Calculated properties

## K2Ba2O3 (C2/m)
r2SCAN+rVV10 shifted to the HSE06 gap results
calculated onset above band gap: 0.45 eV
onset of direct absorption at 10 per μm: 3.47 eV
direct absorption at 589 nm: 0.00 per μm
efficiency of an ideal solar cell 0.5 μm thick by direct absorption: 6.9 %